{"compound": "MgCd3Cu8", "space_group": "#115", "method": "GGA-PBEsol", "density of states within about 0.4 eV of the Fermi energy [states/eV per atom]": 0.364, "mixing energy relative to MgCu2 and CdCu2 in the Fd-3m structure [meV per atom]": -12.49}
{"compound": "Ge3C", "space_group": "#12", "method": "GGA-PBE", "density of states within about 0.4 eV of the Fermi energy [states/eV per atom]": 0.102}
{"compound": "ThSi2-type BaGe2", "space_group": "I41/amd", "method": "r²SCAN", "density of states within about 0.4 eV of the Fermi energy [states/eV per atom]": 0.347}
{"compound": "InGaSb2", "space_group": "#160", "system": "Te incorporated on the Sb sublattice (Te_Sb) (next to 4 In), 25% Te-doped", "method": "GGA-PBEsol", "remark": "doubtful", "density of states within about 0.4 eV of the Fermi energy [states/eV per atom]": 0.349}
{"compound": "FeB-type thorium monosilicide", "system": "La incorporated on the Th sublattice (La_Th), substitution level 1/16", "method": "GGA-PBEsol", "density of states within about 0.4 eV of the Fermi energy [states/eV per atom]": 0.774}
{"compound": "Zr3Ta3Al2C4", "space_group": "#164", "system": "N incorporated on the C sublattice (N_C) (site 2 of 2), 25% N-doped", "method": "LAK", "density of states within about 0.4 eV of the Fermi energy [states/eV per atom]": 0.307}
{"compound": "InBP2", "space_group": "#160", "method": "r²SCAN", "density of states within about 0.4 eV of the Fermi energy [states/eV per atom]": 0.065}
{"compound": "Zr3NbC4", "space_group": "#166", "system": "neutral missing C atom (v_C) (next to 6 Zr), supercell size: 32 atoms", "method": "GGA-PBE", "density of states within about 0.4 eV of the Fermi energy [states/eV per atom]": 0.270}
{"compound": "ScNbAl2Sb2", "space_group": "F222", "method": "LDA", "density of states within about 0.4 eV of the Fermi energy [states/eV per atom]": 0.491}
{"compound": "HfMoN2", "space_group": "#187", "system": "O incorporated on the N sublattice (O_N), substitution level 1/18", "method": "LAK", "density of states within about 0.4 eV of the Fermi energy [states/eV per atom]": 0.275}
{"compound": "HfSc5FeSb2", "space_group": "#38", "method": "GGA-PBEsol", "density of states within about 0.4 eV of the Fermi energy [states/eV per atom]": 0.977, "mixing energy relative to Sc6FeSb2 and Hf6FeSb2 in the P-62m structure [meV per atom]": 32.72}
{"compound": "VAl", "space_group": "#187", "method": "SCAN", "density of states within about 0.4 eV of the Fermi energy [states/eV per atom]": 0.698}
{"compound": "HfZr2N3", "space_group": "#139", "system": "neutral H interstitial (H_i), supercell size: 30 atoms", "method": "r²SCAN", "density of states within about 0.4 eV of the Fermi energy [states/eV per atom]": 0.287}
{"compound": "TiPt2NiSi4", "space_group": "#6", "system": "Al incorporated on the Si sublattice (Al_Si) (site 3 of 4), 25% Al-doped", "method": "GGA-PBE", "density of states within about 0.4 eV of the Fermi energy [states/eV per atom]": 0.471}
{"compound": "ReW2MoO12", "space_group": "P4mm", "method": "r²SCAN", "density of states within about 0.4 eV of the Fermi energy [states/eV per atom]": 0.131}
{"compound": "dihafnium sulfide", "space_group": "#194", "method": "PW91", "density of states within about 0.4 eV of the Fermi energy [states/eV per atom]": 0.423}
{"compound": "hP12-tungsten diboride", "space_group": "#194", "system": "Cl incorporated on the B sublattice (Cl_B) (site 2 of 3), substitution level 1/32", "method": "r²SCAN", "density of states within about 0.4 eV of the Fermi energy [states/eV per atom]": 0.272}
{"compound": "Ge2SbGaTe5", "space_group": "#156", "system": "Br incorporated on the Te sublattice (Br_Te) (next to 6 Ge), 20% Br-doped", "method": "rev-vdW-DF2", "remark": "doubtful: the average over energy may be far from the value at the Fermi level itself, and can even change the other way", "density of states within about 0.4 eV of the Fermi energy [states/eV per atom]": 0.236}
{"compound": "MoSi2-type Hf2Cu", "system": "neutral Hf on the Cu site (Hf_Cu), 27-atom supercell at -0.8% (001) epitaxial strain", "method": "GGA-PBEsol", "density of states within about 0.4 eV of the Fermi energy [states/eV per atom]": 0.784}
{"compound": "MnPd2Li", "space_group": "Fm-3m", "system": "neutral Li vacancy, 32-atom cell", "method": "r²SCAN", "density of states within about 0.4 eV of the Fermi energy [states/eV per atom]": 0.245, "spin polarization ratio near the Fermi energy [%]": -6.21, "maximum local spin moment [μ_B]": 4.074}
{"compound": "Pt2Ni2Si3Ge", "space_group": "#107", "method": "GGA-PBE", "remark": "doubtful: the average over energy may be far from the value at the Fermi level itself, and can even change the other way", "density of states within about 0.4 eV of the Fermi energy [states/eV per atom]": 0.250}
{"compound": "Hf2Zr2CN3", "space_group": "P-6m2", "system": "neutral N-on-C antisite, 32-atom cell", "method": "GGA-PBEsol", "density of states within about 0.4 eV of the Fermi energy [states/eV per atom]": 0.278}
{"compound": "MgZrInC", "space_group": "#187", "method": "rev-vdW-DF2", "density of states within about 0.4 eV of the Fermi energy [states/eV per atom]": 0.287}
{"compound": "Ta3Ge4Si2", "space_group": "#21", "method": "GGA-PBE", "density of states within about 0.4 eV of the Fermi energy [states/eV per atom]": 0.317}